* atomic iodine adsorbed on the Ir(111) surface at a cyclopentadienyl precoverage of 1.9 nm⁻², simulation cell of 1.61 nm² in the surface plane: rev-vdW-DF2 (remark: the layer has a lower arrangement that the search missed) q_Bader(ads) -0.03 e, ΔΦ (after minus before adsorption) -0.07 eV, upper end of the adsorbate's harmonic vibrational spectrum 115 1/cm
* RhCl2 adsorbed on Rh(211) precovered with 3.7 P per nm², 1.07 nm² cell: rev-vdW-DF2 q_Bader(ads) -0.53 e, ΔΦ (after minus before adsorption) 0.04 eV, upper end of the adsorbate's harmonic vibrational spectrum 240 1/cm